We ran DFT-r2SCAN on silicon titanium oxide glass (Ti/(Si+Ti) = 0.1) (remark: a learned potential made the glass) and found that its ε_s is 4.292.